Computed values

- W5Ag3 (space group Immm), (100) surface, 8.3 Å film: PBEsol DOS within ~0.2 eV of EF 0.801 states/eV per atom
- cubic GaPdY2 (space group Fm-3m), neutral Pd monovacancy, supercell of 32 atoms: r²SCAN mean radial shift ⟨Δr⟩ of the defect's first neighbours (negative if inward) 0.000 Å, maximum change in position of a host atom 0.051 Å
- Y2OBr2 (space group C2/m): HSE06+D3(BJ) calculated bandgap 0.4 eV
- tetragonal Pd2Pt4Mg2B(101) slab (space group I4/mmm), 13.9 Å thick layer: PBEsol (remark: doubtful) DOS within ~0.2 eV of EF 0.548 states/eV per atom
- tetragonal AuNiCa2N (space group P4/mmm), neutral Au on the Ni site, supercell of 30 atoms: LDA DOS within ~0.4 eV of EF 0.485 states/eV per atom
- monoclinic Ag2Pd5(100) slab (space group C2/c), 12.3 Å thick layer: HISS (remark: doubtful: it includes the strain energy of another functional's geometry) surface energy γ 1.5 J/m2
- trigonal MnFe2 (space group P-3m1): PBEsol elastic stiffness c44 90.64 GPa, maximum local spin moment 2.023 μ_B, ν_VRH 0.305, polycrystalline longitudinal sound velocity 6.729 km/s, polycrystalline shear wave velocity 3.565 km/s, Debye characteristic temperature from elastic data 538.4 K
- monoclinic Ta2TiTe4(110) slab (space group C2/m), 6.9 Å thick layer: r²SCAN DOS within ~0.2 eV of EF 0.401 states/eV per atom, spin polarization near EF 58.79 %, maximum local spin moment 1.239 μ_B
- tetragonal Sc2YMgO (space group P4/mmm): r²SCAN lattice parameter a 4.521 Å, lattice parameter c 4.778 Å
- tetragonal NbRuO4 (space group P-421m), F on the O site (next to 1 Nb and 2 Ru), site fraction 1/16: MS1 DOS within ~0.4 eV of EF 0.325 states/eV per atom
- hexagonal Ru2ZrBa3O9 (space group P63/mmc), Ag on the Ru site, site fraction 1/4: r²SCAN DOS within ~0.4 eV of EF 0.477 states/eV per atom
- cubic Al4TiHf (space group F-43m), neutral Ti monovacancy, supercell of 48 atoms: OFR2 DOS within ~0.4 eV of EF 0.410 states/eV per atom